{"formula": "Hf2TiS6", "sg": "C2/m", "xc": "vdW-DF3-opt2", "calculated bandgap energy [eV]": 0.5}